First-principles data

P42/nmc tetragonal ZrO2, Er on 6.25% of cation sites, compensating O vacancies on 1.56% of O sites, stress-free, one quasi-random Zr30Er2O63 cell; r²SCAN (remark: the same calculation in r2SCAN+rVV10 missed its lab check); mean static permittivity (at fixed strain): 46.6; lowest principal static permittivity (at fixed strain): 20.5; middle principal static permittivity (at fixed strain): 57.8; highest principal static permittivity (at fixed strain): 61.3
LaCuPb [P63/mmc, hexagonal], r2SCAN structure; LAK + Boltzmann transport with a constant mean free path (remark: the same calculation in r2SCAN missed its lab check; the mean Hall coefficient's sign depends on the scattering that is assumed; so anisotropic that a polycrystal's value can lie far from the mean); ordinary weak-field Hall coefficient at 295 K (negative if electron-like) (field along a): -6.33 ×10⁻¹⁰ m³/C; ordinary weak-field Hall coefficient at 295 K (negative if electron-like) (field along c): -0.547 ×10⁻¹⁰ m³/C; ordinary weak-field Hall coefficient at 295 K (negative if electron-like) (averaged over directions): -4.41 ×10⁻¹⁰ m³/C
purple plague (AuAl2) [Fm-3m, cubic], V_Al–F complex, F next to 1 Al; r²SCAN (remark: not checked against measurements; it has a very soft mode at the vacancy, so its vibrations are rough); binding energy of interstitial F to the vacancy (positive if they attract, with zero-point energy): 0.83 eV
gas-phase dissociative ionization e⁻ + SeCl(NEtMe) → SeCl⁺ + NEtMe + 2 e⁻; ωB97M-V//ωB97X-D3(BJ) (remark: not checked against measurements); thermochemical threshold energy at 0 K: 11.60 eV
gaseous AuMe(CNMe), name: methyl(methyl isocyanide)gold; ωB97M-V//ωB97X-D3(BJ); C 2p share of the orbital emptied by vertical ionization: 47 %; Au 6s share of the orbital emptied by vertical ionization: 32 %; Au 5d share of the orbital emptied by vertical ionization: 14 %; root-mean-square radius of the orbital emptied by vertical ionization: 1.6 Å
bare W(110), reaction [S]* + Mo(PhEt)2 → [S]Mo(PhEt)* + PhEt (Mo(PhEt)2 = bis(ethylbenzene)molybdenum) at a full inhibitor layer of butanethiol (bound by BuSH → C4H9* + S* + ½ H2; 2.7 per nm²), 1.48 nm² cell, gas at 10 Pa; transition-state theory on rev-vdW-DF2//r2SCAN+rVV10 (remark: not checked against measurements; from a constrained structure, not a true saddle; with estimated vibrations); log10 of the rate constant of the reaction from the adsorbed state in s⁻¹ (250 °C): -9.6
elementary step Si2H6_ad → 2 SiH3_ad on Si-terminated NbSi2(10-12); rev-vdW-DF2 (remark: this method missed its lab check; it probably has a faster way to split; the saddle is mainly another motion than the bond's breaking); activation barrier from the adsorbed reactant: 0.22 eV; energy of the transition state relative to the gas-phase reactant: -0.75 eV
the gas-phase reaction Mn(MeCp)(CO)3 + NH3 → Mn(NH2)(CO)3 + MeCpH; transition-state theory on ωB97M(2)//PBE0-D3(BJ) (remark: not checked against measurements; the saddle lies below the separated products; far from the other functionals; the barrier from the reactants' complex may be much higher); log10 of the rate per molecule in s⁻¹ under 100 Pa of the co-reactant (200 °C): -27.7; log10 of the rate per molecule in s⁻¹ under 100 Pa of the co-reactant (300 °C): -22.4; log10 of the rate per molecule in s⁻¹ under 100 Pa of the co-reactant (400 °C): -18.7
asymmetric Σ75 grain boundary (3 -4 0)/(2 -11 10) (52.2°) of Rh (fcc) with O at the interface, lowest arrangement found, 5.54 solute atoms per nm²; GGA-PBEsol (remark: not checked against measurements; the solute changed the boundary's structure); segregation energy from its most stable site in bulk Rh (negative if bound) (mean per solute atom): -2.03 eV
HZO (HfZrO4) [Pc, monoclinic], O-site vacancy next to a N-for-O substitution, an ordered alloy, in its lowest form at each charge; HSE (remark: the supercell may bias an open shell's anisotropy; its two charges lie on unlike sites or axes; a charge isn't stable at this strain; not checked against measurements); transition level above the valence band top at +2% biaxial strain in the (001) plane (0/-1): 3.956 eV
added Ag atom in a-Na2Si2O5, charge +1, Fermi level at mid-gap, mean over cells' lowest sites; HSE06 on r2SCAN geometries (remark: not checked against measurements; a learned potential made the glass); solution energy (against a free Ag atom): -1.20 eV
surface dissociation step C2H6(ad) → 2 CH3(ad) on CoAl(110), Al/Co termination; RPBE//rev-vdW-DF2 (remark: only an estimate, as no saddle converged; the reactant is unbound in this method, so this means little); activation barrier from the adsorbed reactant: 2.89 eV
amorphous Ta2O5 with 4.7 OH/nm², reaction [C2H3O2]* + HfCl4 → Cl* + [C2H3O2]HfCl3* at a full inhibitor layer of acetic acid (bound by AcOH + OH* → C2H3O2* + H2O; 3.9 per nm²), less one molecule per cell,, 1.27 nm² cell, gas at 10 Pa; transition-state theory on r2SCAN+rVV10 (remark: not checked against measurements; from a constrained structure, not a true saddle; one patch of a glass that a learned potential made; the slab has a lower form; with estimated vibrations); log10 of the prefactor of the reaction from the adsorbed state in s⁻¹ (250 °C): 13.1; log10 of the rate constant of the reaction from the adsorbed state in s⁻¹ (250 °C): 11.1
m-ZrO2 (110) slab in vacuum (P21/c, 8 cation layers), with 1 × (3 O replaced by 2 N) on each face per 39 Å² cell; HSE06 on r2SCAN+rVV10 geometries (remark: not checked against measurements; the k-mesh can miss a band edge); ionisation energy (mean of both faces): 5.56 eV; electron affinity (mean of both faces): 1.46 eV; calculated band gap (counting any surface states): 4.10 eV
Pca2₁ Hf0.5Zr0.5O2 with 12.5% V on cation sites and 6.25% N on anion sites, stress-free, one quasi-random Hf14Zr14V4O60N4 cell, lowest unconstrained path found for polarization reversal in 32 formula units; r2SCAN+rVV10 (remark: not checked against measurements); switching barrier: 49.6 meV per formula unit
Ge-doped tetragonal ZrO2 (P42/nmc, 12.5% cation substitution) with dopants sequentially filling adjacent cation planes perpendicular to the a axis of the polar phase, stress-free, Zr28Ge4O64 cell; HSE (remark: not checked against measurements; the tetragonal cell is distorted, and is tetragonal only on average); mean optical permittivity: 4.63